We ran DFT-r2SCAN on GaAgPdCa [R3m] (fixed CaPdCuGa cell) and found that its ρ<sub>0λ</sub> within the basal plane is 8.337 10⁻¹⁶ Ω m² and its ρλ product along [001] is 20.33 10⁻¹⁶ Ω m².